DFT results

Calculations on a single Ru adatom on Si(111), with one F on each top Si atom with transition-state theory on PBEsol (remark: the same calculation in r2SCAN+rVV10 missed its lab check on barriers; it lies within the top layers, so is no ordinary adatom; an idealized termination; the prefactor is assumed, and may be tenfold off) yield a surface-diffusion hop rate per path, lowest-barrier direction, 25 °C of 6.1e-23 s⁻¹, a surface-diffusion hop rate per path, lowest-barrier direction, 100 °C of 8.3e-16 s⁻¹, a surface-diffusion hop rate per path, lowest-barrier direction, 250 °C of 1.2e-07 s⁻¹ and a surface-diffusion hop rate per path, lowest-barrier direction, 400 °C of 0.0044 s⁻¹.
With RPBE//r2SCAN+rVV10, we obtain for the reaction triazole → C2H3N3* (with its ring open; triazole = 1,2,4-triazole) on bare TiN(100) (1.16 nm² cell) (remark: r2SCAN+rVV10 missed its lab check on barriers) a transition-state energy referenced to the reactants at infinite separation of 1.21 eV.
With DFT-PBEsol, we obtain for one phosphorus atom adsorbed on a graphene sheet (remark: not checked against measurements; functionals disagree on its spin) an atomic adsorption energy with respect to the isolated atom (negative means binding) of -0.167 eV.
Calculations on Cu(111) slab with a CHC adsorbate layer (surface cell area 0.9 nm²) with optB88-vdW//rev-vdW-DF2 yield a mean formation energy per adsorbate at 13.3 per nm², against CH4(g) and H2(g) of 4.91 eV.
With transition-state theory on ωB97M-V//r2SCAN+rVV10, we obtain for methoxo(methyl)bis(methylcyclopentadienyl)hafnium adsorbed on a full inhibitor layer of acetic acid (bound by AcOH + NH2* → C2H3O2* + NH3; 4.3 per nm²) on amorphous Si3N4, surface groups: 4.3 NH2/nm² + 4.3 NH/nm² (1.16 nm² periodic slab, gas held at 10 Pa) (remark: not checked against measurements; one patch of a glass that a learned potential made; the slab has a lower form; with estimated vibrations) a log10 of the equilibrium fractional coverage by the intact molecule at 250 °C, ignoring reactions of -6.3.
With DFT (LDA), we obtain for GaN (wurtzite), Ca content 8.33% and Zr content 8.33% of cation sites (zero stress, one Ga40Ca4Zr4N48 special quasirandom structure (SQS)) (remark: the same calculation in r2SCAN+rVV10 missed its lab check) an electronic dielectric constant in the basal plane of 6.11 and an ε∞ (E ∥ c) of 6.30.
Calculations on the SiH2Br⁺ + F + 2e⁻ channel in electron ionization of gaseous SiH2FBr with PBE0-D3(BJ)//ωB97X-D3(BJ) (remark: not checked against measurements) yield a 0 K thermochemical threshold energy of 14.13 eV.
Calculations on the reaction Si-N + HF → Si-F + H-N of one molecule with one Si-N bond in a-SiOCN containing 11 at.% H (Si40O40N18C10H14 cell) (at one 1.75 Å bond picked for a low product, with the attacked Si bonded to 2 O and 2 N, and the leaving N to 3 Si at angles of 125° and 126° to the bond, before the molecule comes) with r2SCAN+rVV10 (remark: the glass is a bond-switching model) yield a Bader charge on the attacked Si atom of 3.18 e and a leaving N Bader charge of -2.29 e.
With RPBE on r2SCAN geometries, we obtain for Ti migration by the vacancy mechanism in Zr (P63/mmc) (on Zr's site, paired with a vacancy of Zr) a Ti magnetic moment at the saddle point of 0.83 μB.
With DFT (r2SCAN), we obtain for the 11 non-hydroxyl O atoms (those within 4 Å of the defect) at interstitial H (charge -1; as a hydroxyl; nearest metals In at 2.4 Å, In at 2.5 Å, In at 2.5 Å, In at 2.6 Å and In at 3.1 Å) in amorphous In-Ga-Zn oxide (In:Ga:Zn = 10:1:1) (remark: not checked against measurements; a learned potential made the glass; it may ionize in a larger cell; metals trap two of the electrons, and in HSE06 such forms are almost never as stable as charge +1; includes a lasting rearrangement of the glass; without the cell's charged background, about 0.2 eV higher per unit of positive charge) an average initial-state O 1s core-level binding energy shift relative to the same atoms in the defect-free structure of 0.19 eV.
Calculations on polar orthorhombic (space group No. 29) ZrO2 co-substituted with Y (3.12% of cation sites) and Sc (3.12% of cation sites) plus compensating O-site vacancies (1.56% of O sites) (fully relaxed at zero stress, one Zr30YScO63 special quasirandom structure, uniform switching path that exchanges the polar and spacer layers) with r2SCAN+rVV10 (remark: this method missed its lab check; real films switch at far lower fields) yield an intrinsic Ec from the steepest slope of the path (forward) of 8.3 MV/cm and an Ec (intrinsic, max. path slope, backward) of 6.0 MV/cm.
Calculations on an O atom (bonded to 2 In and 1 Ga; 3.12 Å from the defect) at an O vacancy (charge 0; the missing O was bonded to 3 In; nearest metals In at 1.8 Å, In at 1.8 Å, In at 2.1 Å, Ga at 3.6 Å and Zn at 3.7 Å) in amorphous phase of In-Ga-Zn-O with 3:1:2 cation stoichiometry with LAK on r2SCAN geometries (remark: such values missed their lab check; a learned potential made the glass) yield a ¹⁷O C_Q of 4.30 MHz.
Calculations on a regular In-O bond near the interface of amorphous Al2O3 on amorphous In3GaZn2O8 (3.3 Å into the amorphous In3GaZn2O8 from interface 2, total charge 0, reaction: among the atoms of In-O + HF, a step that breaks Zn-O and O-H and forms Zn-O, Zn-O and O-H) with r2SCAN+rVV10 (remark: one path at one site in one model; not checked against measurements) yield an IS energy referenced to the separated reactants, neutral site and gas-phase HF of -1.04 eV and a final-state energy relative to the isolated neutral site and gas-phase HF of -1.38 eV.
With optB86b-vdW, we obtain for a bilayer of WSSe (S-W-Se from the bottom) on MoSSe (Se-Mo-S from the bottom) in AbA AbA stacking (stacking sequence read from the bottom up, capital letters denote anions, lattice-matched by strain) (remark: not checked against measurements) a Δφ (electrostatic potential in vacuum, above minus below) of -3.9 mV.
With LAK on r2SCAN geometries, we obtain for SiGe (F-43m) with a substitutional indium concentration of 1.5×10²¹ cm⁻³ (6.25% of the silicon sublattice) (ordered alloy, periodic dopants in charge state q = 0, undoped lattice parameters from r2SCAN, w/o SOC) (remark: not checked against measurements) a free holes per dopant of 1.
Calculations on H2O surface species on a CoSi2(111) slab with silicon termination with RPBE//rev-vdW-DF2 (remark: the same calculation in rev-vdW-DF2 missed its lab check) yield an adsorption energy E_ads (negative = bound) of -0.02 eV.
With DFT (r2SCAN), we obtain for a He interstitial defect (He_i) in baddeleyite (ZrO2) (lowest-energy state along the hop path) (remark: not checked against measurements) an Ω_rel at q = 0 of 3.0 Å³.
Calculations on the aqueous cleavage of the In-N bond of In(OH)2(H2O)-NHIn(OH)2(H2O) (a cluster model of InN) by HCl (3 further explicit waters, etchant at 1 mol/L, its parts already together, a path on which the metal first binds the new group) with ωB97M-V/SMD//B3LYP-D4 (remark: this method missed its lab check; the change with temperature is unreliable; the metal has fewer neighbors than in many solids, so may react far more easily than its film; the metal may hold too few waters; ωB97M-V's barriers on metals are below measured ones; forms with a further bridge, which can be much lower, were left out) yield an effective activation Gibbs energy at 80 °C (maximum rise above the lowest preceding minimum, reactants included) of 59.7 kJ/mol and a log10 k (Eyring, per bond, k in s⁻¹, 80 °C, 1 M preassociated etchant) of 4.0.
With LAK on r2SCAN geometries, we obtain for an O vacancy holding one H (charge 0; as H on metal; the missing O was bonded to 1 Ga and 3 Zn; nearest metals Ga at 1.6 Å, Zn at 1.8 Å, Zn at 2.2 Å, Zn at 3.7 Å and Zn at 3.8 Å) in a-InGaZnO4 at a low density of 4.75 g/cm³ (remark: not checked against measurements; a learned potential made the glass; this form is never the stable one in HSE06) an rms EPR linewidth ΔB_rms (whole pattern, In, Ga and H hyperfine structure) of 72.3 mT, an rms width of the whole ESR spectrum from In, Ga and H hyperfine coupling with the dominant nucleus omitted of 24.3 mT and a normalized participation ratio of the spin density (~170-atom cell) of 0.040.
With r2SCAN+rVV10, we obtain for polar orthorhombic (Pca21) ZrO2 with Ba on 3.12% of the cation sites and compensating vacancies on 1.56% of the O sites ((001) film at 0% biaxial strain, one quasi-random Zr31BaO63 cell, uniform polarization reversal with the polar and spacer layers swapping roles) (remark: this method missed its lab check; real films switch at far lower fields) an intrinsic Ec from the steepest slope of the path (forward) of 9.6 MV/cm and an Ec (intrinsic, max. path slope, backward) of 7.6 MV/cm.
With ωB97M-V//ωB97X-D3(BJ), we obtain for the gas-phase dissociation IrCp(NH3)⁺ → IrCp⁺ + NH3 (remark: not checked against measurements) a dissociation energy at 0 K of 2.35 eV.
Calculations on a freestanding 1.01-nm-diameter nanowire oriented along the [100] direction of Pt (Fm-3m, No. 225) (temperature 300 K, axial current flow, 21 atoms in the 1D unit cell) with DFT-PBEsol (remark: not checked against measurements) yield a ballistic conductance for a Fermi level shift of -0.2 eV of 11.4 G₀, a ballistic conductance for a Fermi level shift of -0.1 eV of 13.5 G₀, a ballistic conductance for a Fermi level shift of +0.1 eV of 11.3 G₀ and a ballistic conductance for a Fermi level shift of +0.2 eV of 9.98 G₀.
With DFT (r2SCAN), we obtain for an extra O atom in amorphous MoN (in one cell, at the most stable site, with nearby atoms Mo 2.07, Mo 2.07, Mo 2.15, Mo 2.22 Å away, without zero-point energy) (remark: not checked against measurements; a learned potential made the glass) an absorption energy per atom at the most stable site relative to triplet-state O2 gas of -2.91 eV.
With DFT (LDA), we obtain for HfO2 in the antipolar Pbca structure, dual-substituted on the cation sublattice with 12.5% In and 12.5% Ta (zero stress, one Hf24In4Ta4O64 special quasirandom structure (SQS)) (remark: not checked against measurements) an energy relative to the polar o-phase (Pca2_1) of -17.0 meV per formula unit.